{"formula": "AgTl2KCl4", "sg": "No. 74", "xc": "r2SCAN+rVV10", "field gradient Vzz (K) [×10²¹ V/m²]": -1.29, "field gradient's asymmetry (K)": 0.77, "quadrupole coupling size (K) [MHz]": 1.88, "highest NQR line (K) [MHz]": 1.03, "field gradient Vzz (Ag) [×10²¹ V/m²]": 2.49, "field gradient's asymmetry (Ag)": 0.74}
{"formula": "CsBeInI4", "sg": "P21/m", "xc": "r2SCAN+rVV10", "field gradient Vzz (Cs) [×10²¹ V/m²]": 3.24, "field gradient's asymmetry (Cs)": 0.00, "quadrupole coupling size (Cs) [MHz]": 0.268, "highest NQR line (Cs) [MHz]": 0.058, "field gradient Vzz (Be) [×10²¹ V/m²]": 0.041, "field gradient's asymmetry (Be)": 0.55}
{"formula": "Co3YSi7", "sg": "No. 167", "xc": "r2SCAN meta-GGA", "field gradient Vzz (Y) [×10²¹ V/m²]": 4.15, "field gradient's asymmetry (Y)": 0.00, "field gradient Vzz (Co) [×10²¹ V/m²]": -5.86, "field gradient's asymmetry (Co)": 0.44, "quadrupole coupling size (Co) [MHz]": 59.5, "highest NQR line (Co) [MHz]": 12.5}
{"formula": "LiMnAs2O7", "sg": "P1", "xc": "r2SCAN+U", "field gradient Vzz (Li) [×10²¹ V/m²]": -0.083, "field gradient's asymmetry (Li)": 0.45, "quadrupole coupling size (Li) [MHz]": 0.080, "highest NQR line (Li) [MHz]": 0.041, "field gradient Vzz (Mn) [×10²¹ V/m²]": -5.47, "field gradient's asymmetry (Mn)": 0.06}
{"formula": "SrRh4Si4", "sg": "P42/nmc", "xc": "r2SCAN meta-GGA", "field gradient Vzz (Si) [×10²¹ V/m²]": -2.95, "field gradient's asymmetry (Si)": 0.35}
{"formula": "Nb3AtBr7", "sg": "No. 156", "xc": "r2SCAN+rVV10", "field gradient Vzz (Nb) [×10²¹ V/m²]": -3.52, "field gradient's asymmetry (Nb)": 0.94, "quadrupole coupling size (Nb) [MHz]": 27.2, "highest NQR line (Nb) [MHz]": 4.20, "field gradient Vzz (At) [×10²¹ V/m²]": 44.7, "field gradient's asymmetry (At)": 0.00}
{"formula": "Ta2CrSeS5", "sg": "No. 8", "xc": "r2SCAN+rVV10", "field gradient Vzz (Cr) [×10²¹ V/m²]": 0.54, "field gradient's asymmetry (Cr)": 0.32, "quadrupole coupling size (Cr) [MHz]": 1.95, "highest NQR line (Cr) [MHz]": 0.994, "field gradient Vzz (Ta) [×10²¹ V/m²]": -22.9, "field gradient's asymmetry (Ta)": 0.17}
{"formula": "GdO4I", "sg": "No. 29", "xc": "r2SCAN+rVV10", "field gradient Vzz (Gd) [×10²¹ V/m²]": 16.7, "field gradient's asymmetry (Gd)": 0.30, "quadrupole coupling size (Gd) [MHz]": 514, "highest NQR line (Gd) [MHz]": 261, "field gradient Vzz (I) [×10²¹ V/m²]": -57.0, "field gradient's asymmetry (I)": 0.13}
{"formula": "NiZn2TeO6", "sg": "No. 15", "xc": "r2SCAN+U", "field gradient Vzz (Zn) [×10²¹ V/m²]": 4.99, "field gradient's asymmetry (Zn)": 0.65, "quadrupole coupling size (Zn) [MHz]": 14.7, "highest NQR line (Zn) [MHz]": 4.12, "field gradient Vzz (Ni) [×10²¹ V/m²]": -0.39, "field gradient's asymmetry (Ni)": 0.66}
{"formula": "MgTl3Li3Br8", "sg": "No. 166", "xc": "r2SCAN+rVV10", "field gradient Vzz (Mg) [×10²¹ V/m²]": 0.152, "field gradient's asymmetry (Mg)": 0.00, "quadrupole coupling size (Mg) [MHz]": 0.731, "highest NQR line (Mg) [MHz]": 0.219}
{"formula": "Ba2Pd6GeTe", "sg": "C2/m", "xc": "r2SCAN meta-GGA", "field gradient Vzz (Ba) [×10²¹ V/m²]": 3.81, "field gradient's asymmetry (Ba)": 0.93, "quadrupole coupling size (Ba) [MHz]": 21.8, "highest NQR line (Ba) [MHz]": 12.4, "field gradient Vzz (Ge) [×10²¹ V/m²]": -10.2, "field gradient's asymmetry (Ge)": 0.73}
{"formula": "C5H11MnNO6", "sg": "No. 9", "xc": "r2SCAN+U+rVV10", "field gradient Vzz (N) [×10²¹ V/m²]": 2.76, "field gradient's asymmetry (N)": 0.99, "quadrupole coupling size (N) [MHz]": 1.36, "highest NQR line (N) [MHz]": 1.36, "field gradient Vzz (Mn) [×10²¹ V/m²]": 0.64, "field gradient's asymmetry (Mn)": 0.99}
{"formula": "PtCr2VN", "sg": "No. 123", "xc": "r2SCAN meta-GGA", "field gradient Vzz (V) [×10²¹ V/m²]": -8.83, "field gradient's asymmetry (V)": 0.00, "quadrupole coupling size (V) [MHz]": 11.1, "highest NQR line (V) [MHz]": 2.38, "field gradient Vzz (Cr) [×10²¹ V/m²]": -4.56, "field gradient's asymmetry (Cr)": 0.06}
{"formula": "Ga5InSrBa4", "sg": "No. 187", "xc": "r2SCAN meta-GGA", "field gradient Vzz (Sr) [×10²¹ V/m²]": 1.97, "field gradient's asymmetry (Sr)": 0.00, "quadrupole coupling size (Sr) [MHz]": 14.5, "highest NQR line (Sr) [MHz]": 2.42, "field gradient Vzz (In) [×10²¹ V/m²]": 2.74, "field gradient's asymmetry (In)": 0.00}
{"formula": "Pd2CaBaAs2", "sg": "No. 164", "xc": "r2SCAN meta-GGA", "field gradient Vzz (Ba) [×10²¹ V/m²]": -7.97, "field gradient's asymmetry (Ba)": 0.00, "quadrupole coupling size (Ba) [MHz]": 45.5, "highest NQR line (Ba) [MHz]": 22.8, "field gradient Vzz (Ca) [×10²¹ V/m²]": -0.46, "field gradient's asymmetry (Ca)": 0.00}
{"formula": "C6H14Cl5MoN2O2", "sg": "No. 2", "xc": "r2SCAN+rVV10", "field gradient Vzz (Mo) [×10²¹ V/m²]": 1.23, "field gradient's asymmetry (Mo)": 0.85, "quadrupole coupling size (Mo) [MHz]": 0.652, "highest NQR line (Mo) [MHz]": 0.177}
{"formula": "Al2AuCu", "sg": "No. 25", "xc": "r2SCAN meta-GGA", "field gradient Vzz (Cu) [×10²¹ V/m²]": -1.38, "field gradient's asymmetry (Cu)": 0.29, "quadrupole coupling size (Cu) [MHz]": 7.37, "highest NQR line (Cu) [MHz]": 3.73}
{"formula": "Sn5Cu2Ca5", "sg": "No. 71", "xc": "r2SCAN meta-GGA", "field gradient Vzz (Cu) [×10²¹ V/m²]": -1.27, "field gradient's asymmetry (Cu)": 0.14, "quadrupole coupling size (Cu) [MHz]": 6.73, "highest NQR line (Cu) [MHz]": 3.38}
{"formula": "Tl6I5Cl", "sg": "C2/m", "xc": "r2SCAN+rVV10", "field gradient Vzz (Cl) [×10²¹ V/m²]": -0.43, "field gradient's asymmetry (Cl)": 0.99, "quadrupole coupling size (Cl) [MHz]": 0.848, "highest NQR line (Cl) [MHz]": 0.489}
{"formula": "Ni3Cu", "sg": "C2/m", "xc": "r2SCAN meta-GGA", "field gradient Vzz (Cu) [×10²¹ V/m²]": -0.58, "field gradient's asymmetry (Cu)": 0.69, "quadrupole coupling size (Cu) [MHz]": 3.09, "highest NQR line (Cu) [MHz]": 1.66}
{"formula": "Co4Mn", "sg": "No. 87", "xc": "r2SCAN meta-GGA", "field gradient Vzz (Mn) [×10²¹ V/m²]": -0.05, "field gradient's asymmetry (Mn)": 0.00, "quadrupole coupling size (Mn) [MHz]": 0.429, "highest NQR line (Mn) [MHz]": 0.129, "field gradient Vzz (Co) [×10²¹ V/m²]": 2.44, "field gradient's asymmetry (Co)": 0.69}
{"formula": "CsNpBS4", "sg": "P21/m", "xc": "r2SCAN meta-GGA", "field gradient Vzz (Cs) [×10²¹ V/m²]": 7.75, "field gradient's asymmetry (Cs)": 0.02, "quadrupole coupling size (Cs) [MHz]": 0.643, "highest NQR line (Cs) [MHz]": 0.138, "field gradient Vzz (B) [×10²¹ V/m²]": -0.20, "field gradient's asymmetry (B)": 0.77}
{"formula": "Na2Cd(SO4)2·2H2O", "sg": "No. 14", "xc": "r2SCAN meta-GGA", "field gradient Vzz (Na) [×10²¹ V/m²]": -1.10, "field gradient's asymmetry (Na)": 0.25, "quadrupole coupling size (Na) [MHz]": 2.76, "highest NQR line (Na) [MHz]": 1.40, "field gradient Vzz (Cd) [×10²¹ V/m²]": -5.16, "field gradient's asymmetry (Cd)": 0.49}
{"formula": "SnAg3Y4", "sg": "No. 139", "xc": "r2SCAN meta-GGA", "field gradient Vzz (Y) [×10²¹ V/m²]": -0.68, "field gradient's asymmetry (Y)": 0.43, "field gradient Vzz (Sn) [×10²¹ V/m²]": -2.18, "field gradient's asymmetry (Sn)": 0.00}
{"formula": "Al3CuPd", "sg": "No. 156", "xc": "r2SCAN meta-GGA", "field gradient Vzz (Pd) [×10²¹ V/m²]": 0.82, "field gradient's asymmetry (Pd)": 0.00, "quadrupole coupling size (Pd) [MHz]": 13.1, "highest NQR line (Pd) [MHz]": 3.94, "field gradient Vzz (Cu) [×10²¹ V/m²]": -0.42, "field gradient's asymmetry (Cu)": 0.00}
{"formula": "C16H13NO2S", "sg": "No. 9", "xc": "r2SCAN+rVV10", "field gradient Vzz (N) [×10²¹ V/m²]": -7.83, "field gradient's asymmetry (N)": 0.24, "quadrupole coupling size (N) [MHz]": 3.87, "highest NQR line (N) [MHz]": 3.13, "field gradient Vzz (S) [×10²¹ V/m²]": -23.2, "field gradient's asymmetry (S)": 0.79}
{"formula": "La2MoN4", "sg": "P21/c", "xc": "r2SCAN meta-GGA", "field gradient Vzz (Mo) [×10²¹ V/m²]": -5.53, "field gradient's asymmetry (Mo)": 0.79, "quadrupole coupling size (Mo) [MHz]": 2.94, "highest NQR line (Mo) [MHz]": 0.805}
{"formula": "CdRbSbS3", "sg": "No. 11", "xc": "r2SCAN+rVV10", "field gradient Vzz (Rb) [×10²¹ V/m²]": -2.49, "field gradient's asymmetry (Rb)": 0.01, "quadrupole coupling size (Rb) [MHz]": 8.05, "highest NQR line (Rb) [MHz]": 4.02, "field gradient Vzz (Cd) [×10²¹ V/m²]": 5.30, "field gradient's asymmetry (Cd)": 0.15}
{"formula": "Pt9Zr2Ge", "sg": "No. 123", "xc": "r2SCAN meta-GGA", "field gradient Vzz (Zr) [×10²¹ V/m²]": 0.26, "field gradient's asymmetry (Zr)": 0.00, "quadrupole coupling size (Zr) [MHz]": 1.11, "highest NQR line (Zr) [MHz]": 0.332, "field gradient Vzz (Ge) [×10²¹ V/m²]": -0.04, "field gradient's asymmetry (Ge)": 0.00}
{"formula": "SrPdIn2Ge", "sg": "I4mm", "xc": "r2SCAN meta-GGA", "field gradient Vzz (Ge) [×10²¹ V/m²]": -3.29, "field gradient's asymmetry (Ge)": 0.00, "quadrupole coupling size (Ge) [MHz]": 15.6, "highest NQR line (Ge) [MHz]": 2.60}
{"formula": "Ag2CaSr3", "sg": "No. 12", "xc": "r2SCAN meta-GGA", "field gradient Vzz (Ca) [×10²¹ V/m²]": 1.36, "field gradient's asymmetry (Ca)": 0.10, "quadrupole coupling size (Ca) [MHz]": 1.34, "highest NQR line (Ca) [MHz]": 0.287}
{"formula": "Sn4Ni15Mg", "sg": "No. 123", "xc": "r2SCAN meta-GGA", "field gradient Vzz (Mg) [×10²¹ V/m²]": 0.27, "field gradient's asymmetry (Mg)": 0.00, "quadrupole coupling size (Mg) [MHz]": 1.28, "highest NQR line (Mg) [MHz]": 0.383}